Computed values

With r2SCAN+rVV10, we obtain for a shorted PbZr0.5Ti0.5O3-based FeCAP (P4mm phase, (001) orientation) with Ir(001) electrodes (16 cation planes thick, ending in (Zr,Ti)O2 below and PbO above, ordered alloy, fcc Ir strained to fit the film, abrupt single-domain model, polarized away from the top interface, planes counted from the interface that the polarization points away from) (remark: not checked against measurements) a PDOS of cation plane 13 at the Fermi level of 0.00070 per eV per cation, a PDOS of cation plane 14 at the Fermi level of 0.0069 per eV per cation, a PDOS of cation plane 15 at the Fermi level of 0.025 per eV per cation and a PDOS of cation plane 16 at the Fermi level of 0.12 per eV per cation.